DFT results

r2SCAN+rVV10 gives CsBiBeTe3 (P2_1/m, No. 11) a principal component of the electric field gradient at the cesium site of -5.17 ×10²¹ V/m², an EFG asymmetry (Cs) of 1, a magnitude of CQ(Cs) of 0.429 MHz, a frequency of the uppermost Cs NQR line of 0.082 MHz, a principal component of the electric field gradient at the bismuth site of 4.02 ×10²¹ V/m² and an EFG asymmetry (Bi) of 0.36.

r2SCAN+rVV10 predicts that RbCuPS4 (I4/mcm, No. 140) has a principal component of the electric field gradient at the rubidium site of 3.73 ×10²¹ V/m², an EFG asymmetry (Rb) of 0.00, a magnitude of CQ(Rb) of 12.0 MHz, a frequency of the uppermost Rb NQR line of 6.02 MHz, a principal component of the electric field gradient at the copper site of -2.40 ×10²¹ V/m² and an EFG asymmetry (Cu) of 0.31.

r²SCAN predicts that BaPtInSn2 (Imm2, No. 44) has a principal component of the electric field gradient at the barium site of 3.96 ×10²¹ V/m², an EFG asymmetry (Ba) of 0.20, a magnitude of CQ(Ba) of 22.6 MHz, a frequency of the uppermost Ba NQR line of 11.4 MHz, a principal component of the electric field gradient at the indium site of 16.0 ×10²¹ V/m² and an EFG asymmetry (In) of 0.26.

r²SCAN predicts that Sc3AgZn2 (P4/mmm, No. 123) has a principal component of the electric field gradient at the silver site of -1.55 ×10²¹ V/m², an EFG asymmetry (Ag) of 0.00, a principal component of the electric field gradient at the zinc site of 0.11 ×10²¹ V/m², an EFG asymmetry (Zn) of 0.00, a magnitude of CQ(Zn) of 0.320 MHz and a frequency of the uppermost Zn NQR line of 0.096 MHz.

r2SCAN+rVV10 predicts that K4Ac3PuS8 (R-3m) has a principal component of the electric field gradient at the actinium site of 15.6 ×10²¹ V/m² and an EFG asymmetry (Ac) of 0.35.

r²SCAN predicts that Sr3Pd20P6 (Fm-3m, No. 225) has a principal component of the electric field gradient at the phosphorus site of 0.25 ×10²¹ V/m² and an EFG asymmetry (P) of 0.00.

r²SCAN gives Sr2Rh2Sb (C2/c, No. 15) a principal component of the electric field gradient at the antimony site of -3.52 ×10²¹ V/m², an EFG asymmetry (Sb) of 0.91, a magnitude of CQ(Sb) of 46.2 MHz and a frequency of the uppermost Sb NQR line of 12.4 MHz.

r²SCAN predicts that La3GeSi (Pmmn, No. 59) has a principal component of the electric field gradient at the germanium site of -8.53 ×10²¹ V/m², an EFG asymmetry (Ge) of 0.49, a magnitude of CQ(Ge) of 40.4 MHz, a frequency of the uppermost Ge NQR line of 6.61 MHz, a principal component of the electric field gradient at the silicon site of -3.10 ×10²¹ V/m² and an EFG asymmetry (Si) of 0.75.

r²SCAN gives Mg3Ag2Al (Fd-3m, No. 227) a principal component of the electric field gradient at the aluminum site of -2.06 ×10²¹ V/m², an EFG asymmetry (Al) of 0.00, a magnitude of CQ(Al) of 7.30 MHz and a frequency of the uppermost Al NQR line of 2.19 MHz.

r²SCAN gives Ca2LaNi (Cmcm, No. 63) a principal component of the electric field gradient at the calcium site of -0.90 ×10²¹ V/m², an EFG asymmetry (Ca) of 0.19, a magnitude of CQ(Ca) of 0.891 MHz, a frequency of the uppermost Ca NQR line of 0.190 MHz, a principal component of the electric field gradient at the lanthanum site of 3.93 ×10²¹ V/m² and an EFG asymmetry (La) of 0.96.

r²SCAN gives Sc3Cu2Ag3 (P-62m) a principal component of the electric field gradient at the scandium site of 1.65 ×10²¹ V/m², an EFG asymmetry (Sc) of 0.59, a magnitude of CQ(Sc) of 8.79 MHz, a frequency of the uppermost Sc NQR line of 1.82 MHz, a principal component of the electric field gradient at the copper site of 3.42 ×10²¹ V/m² and an EFG asymmetry (Cu) of 0.00.

r²SCAN predicts that Zr3PdC (Cmcm) has a principal component of the electric field gradient at the palladium site of 9.89 ×10²¹ V/m², an EFG asymmetry (Pd) of 0.56, a magnitude of CQ(Pd) of 158 MHz, a frequency of the uppermost Pd NQR line of 44.9 MHz, a principal component of the electric field gradient at the carbon site of 0.49 ×10²¹ V/m² and an EFG asymmetry (C) of 0.29.